DFT results

crystal; space group; system; theory; remark; result; experimental value
Pt₆In₈Si; R3̄; -; SCAN+rVV10; doubtful: it includes the strain energy of another functional's geometry; formation energy per atom -0.61 eV atom⁻¹; -
monoclinic CaGe₂O₅; -; P = 12 GPa; GLLB-SC; -; effective mass of electrons 0.41 mₑ; -
Ba2OsAs2; I4/mmm; -; PBEsol; -; "D_calc 6.708 g/cm3; average nearest-neighbor distance 2.673 Å; length of lattice vector a 4.581 Å; cell parameter along the c axis 14.50 Å; average first-shell bond length around the As site 2.308 Å"; -
Zr8Ru3Zn; P4/mmm; -; r2SCAN; -; "average DOS within approximately ±0.4 eV of the Fermi level 0.813 states/eV per atom; Hill shear modulus 59.80 GPa; Hill-averaged Young's modulus 155.8 GPa; C11 244.8 GPa; C12 81.97 GPa; C13 91.69 GPa"; -
BaPtPb₃; I4mm; -; PBEsol; without LO-TO splitting; top zone-centre optical mode 140 cm-1; -
FePtAl2; P4/mmm; -; HSE12s; -; elastic-constant Debye temperature T_D 456.5 K; -
BaZrN2; R-3m; +1.6% biaxial strain in the (10-10) plane; r2SCAN; -; "length of lattice vector a 3.409 Å; cell parameter along the c axis 19.21 Å; D_calc 6.533 g/cm3; average nearest-neighbor distance 2.417 Å; shortest N–neighbor distance in the first coordination shell 2.282 Å; maximum distance from N to its first-shell neighbors 2.318 Å"; -
LaFeO₃; P4mm; -; r2SCAN+rVV10; -; "D_calc 6.753 g/cm3; average nearest-neighbor distance 2.069 Å; length of lattice vector a 3.893 Å; cell parameter along the c axis 3.938 Å; average nearest-neighbor distance at the 4-coordinate La site 2.613 Å"; LaFeO3 (perovskite, Pnma): density 6.631 g/cm³ (from unit-cell volume)